Calculated properties

| crystal | symmetry | case | functional | result |
|---|---|---|---|---|
| LaGeN2F | Cmcm | under uniaxial strain of -0.8% in the [100] direction | DD-RSH-CAM | theoretical min. direct gap 3.354 eV |
| CsOsF6 | R-3 | +3% uniaxial strain along [1-100] | PET-OMat-S (machine-learned potential) | frequency of the lowest Γ-point optical mode (negative values denote imaginary frequencies) 39.21 cm⁻¹ |